formula, symmetry, method, result
tetragonal InS4, "I-4, no. 82", HSE06 hybrid DFT, calculated band-gap energy 2.8 eV
rhombohedral Sn2AsP, "R3m, no. 160", HSE06 hybrid DFT, magnetization M 0.0 μB/atom
orthorhombic Cs2NaInAs2, "Ibam, no. 72", r²SCAN+rVV10, average volume per atom 33 Å³ per atom
orthorhombic Zn3CrN4, "Pmn21, no. 31", HSE06 hybrid DFT, "largest principal value of the lattice thermal conductivity tensor at 300 K (HSE06, phonon BTE) 28.50 W/mK"